DFT results

Calculations on α-NaS (-1% uniaxial strain along [1-100]) with PBE+D4 yield an orientationally averaged effective hole mass (harmonic average) of 1.062 m₀.